DFT results

compound; symmetry; system; functional; remark; surface energy γ [J/m^2]
monoclinic Hf3TaNb2C6(010) surface; C2/m, #12; 14.4 Å thick; r²SCAN+SOC; doubtful: it includes the strain energy of another functional's geometry; 3.48
monoclinic Y3Sc2AlN6(010) surface; C2/m, #12; 14.7 Å thick; DFT (PBEsol); -; 2.38
tetragonal Ti3Ag(100) surface; P4/nmm, #129; 4.3 Å thick; r2SCAN meta-GGA; doubtful: the cell's symmetry or starting geometry may have kept it from a lower structure; 1.89
hexagonal Hf2Si(10-10) surface; P-62m, #189; 6.3 Å thick; HSEsol; doubtful: it includes the strain energy of another functional's geometry; 2.55
tetragonal Ti5Te4(110) surface; I4/m, #87; 21.4 Å thick; r²SCAN+SOC; doubtful: it includes the strain energy of another functional's geometry; 0.41
tetragonal Fe2Co(110) surface; I4/mmm, #139; 4.0 Å thick; DFT (PBEsol); -; 2.72
cubic Al5S8(001) surface; F-43m, #216; 4.9 Å thick; HSE06 hybrid DFT; doubtful: it includes the strain energy of another functional's geometry; 0.12
tetragonal Y2Rh2Au(101) surface; P4/mbm, #127; 10.1 Å thick; MACE-MPA-0 (machine-learned potential); -; 1.20
tetragonal Cs5AuBr4(110) surface; I4/mmm, #139; 14.4 Å thick; r²SCAN+SOC; doubtful: it includes the strain energy of another functional's geometry; 0.10
orthorhombic YNbN2(100) surface; Pnma, #62; 8.4 Å thick; r2SCAN meta-GGA; -; 2.57
hexagonal Sc3Ru2IrAl3(10-10) surface; P-62m, #189; 5.9 Å thick; r2SCAN meta-GGA; -; 1.77
orthorhombic V4Pd(010) surface; Fmmm, #69; 6.4 Å thick; HSE06 hybrid DFT; doubtful: it includes the strain energy of another functional's geometry; 2.41
rhombohedral PbSnO3(11-20) surface; R-3, #148; 5.5 Å thick; HSE06 hybrid DFT; -; 0.61
SrPSe3; P21/c; (110) surface, 9.2 Å film; HSE06 hybrid DFT; doubtful: it includes the strain energy of another functional's geometry; 0.52
rhombohedral Sr2AsCl(11-20) surface; R-3m, #166; 11.1 Å thick; HISS; doubtful: it includes the strain energy of another functional's geometry; 0.72
Cs2SrSn2S4; C2/m; (110) surface, 7.9 Å film; HSE06 hybrid DFT; -; 0.14
Zr3O; R-3c; (10-10) surface, 8.1 Å film; vdW-DF-cx; doubtful: it includes the strain energy of another functional's geometry; 2.27
cubic WRu12(001) surface; Im-3, #204; 3.6 Å thick; HISS; doubtful: it includes the strain energy of another functional's geometry; 2.96
orthorhombic VMo11(001) surface; Immm, #71; 6.6 Å thick; HSE06 hybrid DFT; doubtful: it includes the strain energy of another functional's geometry; 3.34
Mo2Ni; I4/mcm; (101) surface, 7.4 Å film; DFT (PBEsol); -; 3.05
monoclinic Mg5Pd6Sn(001) surface; P2/m, #10; 19.9 Å thick; HSE06 hybrid DFT; doubtful: it includes the strain energy of another functional's geometry; 1.19
cubic KSrRhH6(110) surface; F-43m, #216; 10.8 Å thick; rev-vdW-DF2; doubtful: it includes the strain energy of another functional's geometry; 0.51
matlockite-type BaFCl; P4/nmm; (100) surface, 6.5 Å film; r2SCAN meta-GGA; -; 0.53
tetragonal BaCuGe3(100) surface; I4mm, #107; 6.8 Å thick; r²SCAN+SOC; -; 0.69